Computed values

amorphous SiO$_{2}$ with 4.1 Si-CH$_{3}$ groups/nm², C atom (in a molecule with no bond to the surface; bonded to 3 H and C) of intact adsorbed Si(nPr)(OMe)3, coverage 0.69 per nm² by PBEsol ΔSCF on r²SCAN+rVV10 geometries (remark: its lab check passed, but had no case like this; one small patch, and a learned potential made the glass) → core-level C 1s binding energy (from the vacuum level of the adsorbate-free surface, calibrated to one measured line) 289.44 eV